First-principles data

Compound  Symmetry  Theory  Colour CIELAB (L*)  Colour CIELAB (a*)  Colour CIELAB (b*)  Colour CIELAB (C*)
Be2WTa2  P4/mbm  DFT-r2SCAN  74  4  -1  4
ZnAuYCa  F-43m  DFT-r2SCAN  70  2  0.00  2
Pd3Ag2Se6  C2/m  DFT-r2SCAN  83  -2  2  3
InTiRh2  Fm-3m  DFT-r2SCAN  73  6  -10  11
BiRhSr  P21/m  r²SCAN+rVV10  75  -2  8  9
NiVTi2  P4/mmm  DFT-r2SCAN  77  5  7  9
InIrLa2C  P4/mmm  DFT-r2SCAN  79  3  9  10
Ga3Ir2Y  Cmcm  DFT-r2SCAN  77  0.00  11  11